{"compound": "Li4CrF6", "space_group": "P21/c", "method": "r2SCAN+U shifted to the HSE06 gap", "long-wavelength refractive index": 1.42, "high-frequency dielectric constant": 2.02, "real refractive index (589 nm)": 1.43, "long-wavelength refractive-index anisotropy": 0.010, "birefringence Δn at 589 nm": 0.010, "Abbe value": 99}
{"compound": "NaLiPdO2", "space_group": "Imm2", "method": "r²SCAN", "effective mass of electrons [m_0]": 1.20}
{"compound": "Rb3PaPu2S6", "space_group": "C2/m", "method": "r2SCAN+rVV10", "plasma energy ħω_p [eV]": 0.55, "RMS Fermi velocity [×10⁵ m/s]": 0.69, "ρ·λ [×10⁻¹⁶ Ω m²]": 125, "lowest Drude plasma frequency [eV]": 0.27, "maximum plasma energy ħω_p [eV]": 0.72, "resistivity scaling figure of merit ρλ for the best axis [×10⁻¹⁶ Ω m²]": 77.3}
{"compound": "TiTaNi14", "space_group": "P4/mmm", "method": "r²SCAN", "main component V_zz of the EFG tensor at Ti [×10²¹ V/m²]": 0.36, "Ti quadrupolar asymmetry parameter η_Q": 0.95, "unsigned quadrupole coupling constant (QCC) of Ti [MHz]": 2.12, "highest nuclear quadrupole resonance frequency of titanium [MHz]": 0.411, "main component V_zz of the EFG tensor at Ta [×10²¹ V/m²]": 1.21, "Ta quadrupolar asymmetry parameter η_Q": 0.39}
{"compound": "Y2Ni2Al", "space_group": "Immm", "method": "r²SCAN", "absorptive part of the interband relative permittivity at 3 eV": 10, "absorptive part of the interband relative permittivity at 5 eV": 5.2}
{"compound": "ordered Hf0.5Zr0.5", "space_group": "P-6m2", "method": "r²SCAN", "plasma energy ħω_p [eV]": 3.93, "RMS Fermi velocity [×10⁵ m/s]": 4.57, "ρ·λ [×10⁻¹⁶ Ω m²]": 15.3, "lowest Drude plasma frequency [eV]": 3.80, "maximum plasma energy ħω_p [eV]": 4.00, "resistivity scaling figure of merit ρλ for the best axis [×10⁻¹⁶ Ω m²]": 14.7}
{"compound": "CsNiP3O9", "space_group": "R3", "method": "r2SCAN+U", "calculated min. direct gap [eV]": 5.08}
{"compound": "nickel arsenic sulfide", "space_group": "Pmn21", "experiment": "NiAsS (gersdorffite): density 5.964 g/cm³ (299 K, X-ray cell volume)", "method": "r²SCAN", "rigidity modulus [GPa]": 56.7, "Young's modulus E [GPa]": 144, "Poisson's ratio": 0.27, "density [g/cm³]": 5.81, "bulk modulus (K) [GPa]": 104, "universal anisotropy index A^U": 0.10}
{"compound": "ScAl3N4", "space_group": "Cm", "method": "HSE", "calculated min. direct gap [eV]": 5.09, "calculated band-gap energy (incl. SOC) [eV]": 5.03}
{"compound": "Na2TlInS4", "space_group": "P2/m", "method": "HSE", "calculated min. direct gap [eV]": 1.64, "calculated band-gap energy (incl. SOC) [eV]": 1.53, "calculated minimum direct band gap with spin-orbit coupling [eV]": 1.65}
{"compound": "C22H20N2O3", "space_group": "P1", "method": "r2SCAN+rVV10 shifted to the HSE06 gap", "n (λ = 589 nm, E at 45° to c)": 1.73, "refractive index at 589 nm in a direction 49° from the b axis": 1.77, "refractive index at 589 nm in a direction 34° from the a axis": 1.84}
{"compound": "CaZnGa4", "space_group": "Cmcm", "method": "r²SCAN", "distance between the nearest zinc and gallium atoms [Å]": 2.57, "minimum Ga–Ga interatomic distance [Å]": 2.60, "distance between the nearest calcium and gallium atoms [Å]": 3.01}